| Crystal | Space group | Theory | Atomic volume [Å³ per atom] |
|---|---|---|---|
| La3Lu3Bi2O6 | Cm | r2SCAN | 19.9 |